Computed values

Compound	Symmetry	Method	Length of lattice vector a [Å]	Length of lattice vector c [Å]	Calculated density [g/cm³]	Average nearest-neighbor distance [Å]	Shortest interatomic distance [Å]
LaY	P6₃/mmc, No. 194	DFT (PBE)	3.680	11.93	5.409	3.661	3.661